With DFT (r2SCAN), we obtain for O on N's site next to a vacancy of N in wurtzite AlN (P63mc) (charge -1, Cs symmetry) a mean distance from O to 2 Al neighbours (for the defect's O) of 1.821 Å and a net spin moment of 1 μB.